DFT results

## C₆H₄F₄Br₂P₂ (P1̄, no. 2)
PET-MAD-S 1.6+D3(BJ) (machine-learned potential) results
bulk modulus: 7 GPa

## CuNb₂Hf (P4/mmm, no. 123)
GGA-PBEsol results
bulk modulus: 155 GPa

## TaAu5 (P-62m)
PET-OMat-S (machine-learned potential) results
bulk modulus: 165 GPa

## CuAg₇ (Fm3̄m, no. 225)
GGA-PBEsol results
bulk modulus: 122 GPa

## AgNi2Sn4 (R-3m)
PET-OMat-S (machine-learned potential) results
bulk modulus: 74 GPa

## CrGaB2O6 (R-3)
GGA-PBEsol results
bulk modulus: 207 GPa

## Ti5Nb4Al (P4/mmm)
GGA-PBEsol results
bulk modulus: 137 GPa

## Pt₃Ta₂ (Immm, no. 71)
PET-MAD-S 1.6 (machine-learned potential) results
bulk modulus: 224 GPa

## CsNa2AsSe4 (I-42m)
PET-OMat-S (machine-learned potential) results
bulk modulus: 17 GPa

## GaY₃Mg₂ (P3̄m1, no. 164)
SevenNet-l3i5 (machine-learned potential) results
bulk modulus: 48 GPa

## ZnCa₂Te₃ (Immm, no. 71)
GGA-PBEsol results
bulk modulus: 45 GPa

## HfCu4Cd (F-43m)
r²SCAN results
bulk modulus: 148 GPa